DFT results

formula, case, method, remark, enthalpy change of the reaction at 298 K [eV]
reaction RuCl4(gas) + 4/3 SiH3CH3(gas) ⟶ Ru(solid) + 4/3 SiCl3CH3(gas) + 2 H2(gas), -, ωB97M(2) with measured sublimation enthalpies, the same calculation in ωB97M-V missed its lab check, -6.11
the reaction MoF5(g) + 5/2 H2O(g) → Mo(s) + 5/4 O2(g) + 5 HF(g), -, ωB97M-V with measured sublimation enthalpies, this method missed its lab check, 5.57
the reaction Rh(hfac)(CO)2(g) + 8/7 (CH3)3CNH2(g) → Rh(s) + 45/14 C2H2(g) + 8/7 HCN(g) + 4 CO(g) + 6 HF(g), hfac: hexafluoroacetylacetonate, ωB97M(2) with measured sublimation enthalpies, the same calculation in ωB97M-V missed its lab check, 9.13
reaction PtF6(g) + 5/2 SiH2Cl2(g) → PtSi(s) + 3/2 SiF4(g) + 5 HCl(g), -, ωB97M-V with measured sublimation enthalpies and rev-vdW-DF2's formation energy of the solid, this method missed its lab check, -16.79